Calculated properties

Within DFT (PBEsol), N at the fcc Cu Σ13 (431)[1̄11] symmetric tilt boundary (one solute atom per 0.98 nm²) (remark: only its sign in r2SCAN was checked against measurements) is found to have a Rice-Wang ΔW_sep per solute, no solute migration to a better surface site after cleavage (< 0 embrittling) of -0.12 eV. Within RPBE, Sc-site Ru at the [001] symmetric tilt Σ5 (210) boundary in the L1₂ intermetallic Al₃Sc (one solute atom per 1.12 nm²) (remark: not checked against measurements) is found to have a Rice-Wang ΔW_sep per solute, most favorable free-surface site on either side of the fracture (< 0 embrittling) of -0.45 eV. S at the coincidence interface of Cu(111) with Al-terminated wurtzite AlN(0001) (one solute atom per 0.72 nm², matched at 13:9 surface cells, rotated by 13.9°, AlN strained by -2.2% and -2.2%) was studied in r2SCAN meta-GGA (remark: this method missed its lab check; an idealized interface, with no sites tried inside the AlN; the conductor would break within itself first; includes a transfer of charge that parted faces wouldn't have), where its Rice-Wang strengthening energy per solute atom (positive = strengthening, negative = embrittling), solute remaining on the AlN surface equals -3.36 eV and its ΔW_sep (solute on the AlN fracture surface) equals -0.75 J/m^2. Within RPBE, Ru at the coincidence interface of Ir(111) with Ti-terminated TiN(111) (one solute atom per 1.02 nm², matched at 16:13 surface cells, rotated by 13.9°, TiN strained by 0.8% and 0.8%) (remark: the same calculation in r2SCAN missed its lab check; an idealized interface, with no sites tried inside the TiN; the conductor would break within itself first) is found to have a Rice-Wang ΔW_sep per solute, solute retained on the cleaved Ir surface (< 0 embrittling) of -0.12 eV. Within DFT (PBEsol), interstitial C at the Al₃Sc(111)/Ru(0001) coincidence interface (one solute atom per 0.87 nm², matched at 3:13 surface cells, rotated by 16.1°, Ru strained by 2.7% and 2.7%) (remark: the same calculation in r2SCAN missed its lab check; an idealized interface, with no sites tried inside the Ru; the conductor would break within itself first) is found to have a Rice-Wang ΔW_sep per solute, solute retained on the cleaved Ru surface (< 0 embrittling) of -0.77 eV. Within DFT (PBEsol), palladium segregated at the Mo(001)∥TiN(001) coincidence interface (one solute atom per 0.79 nm², matched at 8:9 surface cells, rotated by 45°, TiN strained by -0.7% and -0.7%) (remark: the same calculation in r2SCAN missed its lab check; an idealized interface, with no sites tried inside the TiN) is found to have a Rice-Wang strengthening energy per solute atom (positive = strengthening, negative = embrittling), solute remaining on the TiN surface of 3.45 eV. substitutional Si on Cu sites at the (112)[11̄0] symmetric tilt grain boundary of θ-phase CuAl₂ (one solute atom per 0.83 nm²) was studied in DFT (PBEsol) (remark: not checked against measurements; the fracture surfaces are metastable), where its Rice-Wang ΔW_sep per solute, no solute migration to a better surface site after cleavage (< 0 embrittling) equals -0.34 eV. Mn in hcp Ru at the symmetric tilt grain boundary with boundary plane (112̄3) and rotation axis [11̄00] (one solute atom per 0.83 nm²) was studied in r2SCAN meta-GGA (remark: only its sign was checked against measurements; the host has moments that may be an artifact), where its Rice-Wang ΔW_sep per solute, most favorable free-surface site on either side of the fracture (< 0 embrittling) equals -0.55 eV and its W_sep(segregated) − W_sep(clean), solute at the lowest-energy site on either fracture surface equals -0.11 J/m^2. Cl substituting for Ni at the coincidence interface of Si-terminated NiSi2(111) with Ti-terminated TiN(111) (one solute atom per 0.88 nm², matched at 7:12 surface cells, rotated by 10.9°, TiN strained by -2.8% and -2.8%) was studied in RPBE (remark: the same calculation in r2SCAN missed its lab check; an idealized interface, with no sites tried inside the TiN; the conductor would break within itself first), where its Rice-Wang strengthening energy per solute atom (positive = strengthening, negative = embrittling), solute remaining on the NiSi₂ surface equals -2.23 eV. Within DFT (PBEsol), manganese atom replacing aluminum at the Σ3 [11̄0](112) symmetric tilt grain boundary in NiAl of CsCl type (one solute atom per 0.80 nm²) (remark: not checked against measurements) is found to have a Rice-Wang ΔW_sep per solute, most favorable free-surface site on either side of the fracture (< 0 embrittling) of 0.31 eV. interfacial Si in the Cu(111)/N-TiN(111) coincidence interface (N-terminated TiN) (one solute atom per 0.66 nm², matched at 4:3 surface cells, rotated by 30°, TiN strained by -2.4% and -2.4%) was studied in DFT (PBEsol) (remark: the same calculation in r2SCAN missed its lab check; an idealized interface, with no sites tried inside the TiN), where its Rice-Wang ΔW_sep per solute, solute retained on the cleaved Cu surface (< 0 embrittling) equals -0.03 eV. Within RPBE, interstitial B at the coincidence interface of Si-terminated CoSi2(111) with β-Si3N4(0001) (one solute atom per 0.49 nm², matched at 4:1 surface cells, rotated by 0°, Si3N4 strained by -1.2% and -1.2%) (remark: the same calculation in r2SCAN missed its lab check; an idealized interface, with no sites tried inside the Si3N4; the fracture surfaces are metastable) is found to have a Rice-Wang strengthening energy per solute atom (positive = strengthening, negative = embrittling), solute remaining on the CoSi₂ surface of -0.39 eV. zinc atom replacing ruthenium at the Σ3 [11̄0](112) symmetric tilt grain boundary in RuAl of CsCl type (one solute atom per 0.87 nm²) was studied in DFT (PBEsol) (remark: not checked against measurements), where its Rice-Wang ΔW_sep per solute, most favorable free-surface site on either side of the fracture (< 0 embrittling) equals -1.42 eV. aluminum at the Σ17 (530)[001] symmetric tilt boundary of bcc Mo (one solute atom per 0.87 nm²) was studied in RPBE (remark: only its sign in r2SCAN was checked against measurements), where its Rice-Wang ΔW_sep per solute, most favorable free-surface site on either side of the fracture (< 0 embrittling) equals -0.97 eV. interstitial N at the coincidence interface of Si-terminated CoSi2(111) with bcc Ta(110) (one solute atom per 1.22 nm², matched at 5:8 surface cells, rotated by 24.7°, Ta strained by 0.5% and -1.5%) was studied in RPBE (remark: the same calculation in r2SCAN missed its lab check; an idealized interface, with no sites tried inside the Ta; the conductor would break within itself first), where its Rice-Wang ΔW_sep per solute, solute retained on the cleaved Ta surface (< 0 embrittling) equals -0.96 eV. interfacial Re in Mo(110)/bcc Ta(110) matched in a coincidence cell (one solute atom per 0.63 nm², matched at 9:8 surface cells, rotated by 19.5°, Ta strained by 1.1% and 1.1%) was studied in r2SCAN meta-GGA (remark: this method missed its lab check; an idealized interface, with no sites tried inside the Ta; an atom of the conductor has entered the other material), where its Rice-Wang ΔW_sep per solute, solute retained on the cleaved Ta surface (< 0 embrittling) equals 0.27 eV and its segregation-induced change in ideal work of fracture per unit area, solute ending up on the Ta fracture surface equals 0.07 J/m^2. Within r2SCAN meta-GGA, Ti substituting for Rh at the Σ5 (310)[001] symmetric tilt grain boundary in RhAl with the CsCl structure (one solute atom per 0.84 nm²) (remark: not checked against measurements) is found to have a Rice-Wang ΔW_sep per solute, most favorable free-surface site on either side of the fracture (< 0 embrittling) of -0.10 eV, a W_sep(segregated) − W_sep(clean), solute at the lowest-energy site on either fracture surface of -0.02 J/m^2 and a free-surface segregation energy ΔE_seg^FS in RhAl, relative to the solute on a substitutional bulk site, for the most stable site on either fracture surface (negative = segregation favored) of -1.57 eV. interstitial N at the coincidence interface of tetragonal MoSi2(110) with Ru(0001) (one solute atom per 1.24 nm², matched at 7:19 surface cells, rotated by 4.2°, Ru strained by 1.6% and 1.3%) was studied in r2SCAN meta-GGA (remark: this method missed its lab check; an idealized interface, with no sites tried inside the Ru; the conductor would break within itself first), where its Rice-Wang ΔW_sep per solute, solute retained on the cleaved Ru surface (< 0 embrittling) equals -1.91 eV and its segregation-induced change in ideal work of fracture per unit area, solute ending up on the Ru fracture surface equals -0.25 J/m^2. Within r2SCAN meta-GGA, Si at the Σ11 (113)[1-10] symmetric tilt grain boundary in fcc Rh (one solute atom per 0.84 nm²) (remark: only its sign was checked against measurements) is found to have a Rice-Wang ΔW_sep per solute, no solute migration to a better surface site after cleavage (< 0 embrittling) of -0.54 eV and an areal change in separation energy caused by the solute, with no solute rearrangement to other sites on the fracture surface of -0.10 J/m^2. Within r2SCAN meta-GGA, P substituting for Ni at the (011) twin boundary in MnP-type NiSi (one solute atom per 0.66 nm²) (remark: not checked against measurements) is found to have a Rice-Wang ΔW_sep per solute, most favorable free-surface site on either side of the fracture (< 0 embrittling) of -1.97 eV, a W_sep(segregated) − W_sep(clean), solute at the lowest-energy site on either fracture surface of -0.48 J/m^2 and a free-surface segregation energy ΔE_seg^FS in NiSi, relative to the solute on a substitutional bulk site, for the most stable site on either fracture surface (negative = segregation favored) of -2.40 eV. B substituting for Si at the coincidence interface of Si-terminated CoSi2(111) with Ru(0001) (one solute atom per 0.86 nm², matched at 7:13 surface cells, rotated by 5.2°, Ru strained by 2% and 2%) was studied in r2SCAN meta-GGA (remark: this method missed its lab check; an idealized interface, with no sites tried inside the Ru; the conductor would break within itself first), where its Rice-Wang strengthening energy per solute atom (positive = strengthening, negative = embrittling), solute remaining on the CoSi₂ surface equals 0.19 eV and its ΔW_sep (solute on the CoSi₂ fracture surface) equals 0.04 J/m^2. interstitial O at the coincidence interface of Al3Sc(111) with O-terminated α-quartz SiO2(0001) (one solute atom per 0.87 nm², matched at 3:4 surface cells, rotated by 30°, SiO2 strained by 1.7% and 1.7%) was studied in r2SCAN meta-GGA (remark: this method missed its lab check; an idealized interface, with no sites tried inside the SiO2; the partner has distorted; a lower structure may exist; the conductor would break within itself first; the fracture surfaces are metastable; the bare oxygen-rich face may have a lower form), where its Rice-Wang strengthening energy per solute atom (positive = strengthening, negative = embrittling), solute remaining on the Al₃Sc surface equals 0.65 eV and its ΔW_sep (solute on the Al₃Sc fracture surface) equals 0.12 J/m^2. Within DFT (PBEsol), Cl substituting for Ni at the coincidence interface of Pnma NiSi(010) with Ta-terminated WC-type TaN(0001) (one solute atom per 1.42 nm², matched at 5:19 surface cells, rotated by 7.4°, TaN strained by 3.5% and -3%) (remark: the same calculation in r2SCAN missed its lab check; an idealized interface, with no sites tried inside the TaN; the conductor would break within itself first) is found to have a Rice-Wang strengthening energy per solute atom (positive = strengthening, negative = embrittling), solute remaining on the NiSi surface of -3.57 eV. Within r2SCAN meta-GGA, Al-site P at the commensurate NiAl(110)/3C-SiC(111) heterointerface, Si-terminated on the SiC side (one solute atom per 1.16 nm², matched at 10:14 surface cells, rotated by 10.9°, SiC strained by 1.4% and -0.6%) (remark: this method missed its lab check; an idealized interface, with no sites tried inside the SiC; includes a transfer of charge that parted faces wouldn't have) is found to have a Rice-Wang strengthening energy per solute atom (positive = strengthening, negative = embrittling), solute remaining on the SiC surface of 0.64 eV and a ΔW_sep (solute on the SiC fracture surface) of 0.09 J/m^2. Within DFT (PBEsol), interstitial O at the (113) twin boundary in C54 TiSi₂ (one solute atom per 0.72 nm², with a the shortest axis and c the longest) (remark: not checked against measurements; the fracture surfaces are metastable) is found to have a Rice-Wang ΔW_sep per solute, most favorable free-surface site on either side of the fracture (< 0 embrittling) of -1.59 eV. interstitial N at the coincidence interface of NiAl(110) with two sheets of graphene (one solute atom per 1.04 nm², matched at 9:20 surface cells, rotated by 30°, graphene strained by 0.8% and -1.2%) was studied in RPBE+D4 (remark: the same calculation in r2SCAN missed its lab check; an idealized interface, with no sites tried inside the graphene), where its change in work of separation per solute atom (Rice-Wang model, solute left on the graphene surface, negative for embrittlement) equals 4.57 eV. interfacial B in the Ru(0001)/bcc-Ta(110) coincidence-lattice supercell (one solute atom per 0.76 nm², matched at 6:5 surface cells, rotated by 19.5°, Ta strained by 0.2% and -1.8%) was studied in DFT (PBEsol) (remark: the same calculation in r2SCAN missed its lab check; an idealized interface, with no sites tried inside the Ta; the conductor would break within itself first), where its Rice-Wang ΔW_sep per solute, solute retained on the cleaved Ta surface (< 0 embrittling) equals 0.17 eV. RuAl(110)/TiN(111) CSL heterointerface (N-terminated TiN) with interstitial H (one solute atom per 1.64 nm², matched at 13:21 surface cells, rotated by 11.3°, TiN strained by 1.7% and -1.2%) was studied in DFT (PBEsol) (remark: the same calculation in r2SCAN missed its lab check; an idealized interface, with no sites tried inside the TiN), where its Rice-Wang strengthening energy per solute atom (positive = strengthening, negative = embrittling), solute remaining on the TiN surface equals -1.54 eV. interstitial boron at the commensurate interface between tetragonal-phase WSi₂(110) and silicon-terminated 3C-SiC(111) (one solute atom per 0.71 nm², matched at 4:9 surface cells, rotated by 0.2°, SiC strained by -1.7% and -2.5%) was studied in RPBE (remark: the same calculation in r2SCAN missed its lab check; an idealized interface, with no sites tried inside the SiC), where its Rice-Wang strengthening energy per solute atom (positive = strengthening, negative = embrittling), solute remaining on the WSi₂ surface equals -0.30 eV. Within RPBE, titanium at the coincidence-lattice interface of copper (111) with the nitrogen-terminated (0001) face of WC-type TaN (one solute atom per 0.66 nm², matched at 4:3 surface cells, rotated by 30°, TaN strained by -0.6% and -0.6%) (remark: the same calculation in r2SCAN missed its lab check; an idealized interface, with no sites tried inside the TaN; the two sides sheared, so it depends on the coverage; the fracture surfaces are metastable) is found to have a Rice-Wang ΔW_sep per solute, solute retained on the cleaved Cu surface (< 0 embrittling) of 3.04 eV. Within RPBE, Al at the coincidence interface of Cu(111) with C-terminated 3C-SiC(-1-1-1) (one solute atom per 0.72 nm², matched at 13:9 surface cells, rotated by 13.9°, SiC strained by -1.4% and -1.4%) (remark: the same calculation in r2SCAN missed its lab check; an idealized interface, with no sites tried inside the SiC) is found to have a Rice-Wang ΔW_sep per solute, solute retained on the cleaved Cu surface (< 0 embrittling) of 0.19 eV. Within r²SCAN+rVV10, interstitial C at the coincidence interface of Si-terminated CoSi2(111) with two sheets of graphene (one solute atom per 1.10 nm², matched at 3:7 surface cells, rotated by 10.9°, graphene strained by 0.1% and 0.1%) (remark: the same calculation in r2SCAN missed its lab check; an idealized interface, with no sites tried inside the graphene) is found to have a change in work of separation per solute atom (Rice-Wang model, solute left on the graphene surface, negative for embrittlement) of 4.82 eV and a change in the work of separation per area (solute on the graphene fracture surface) of 0.70 J/m².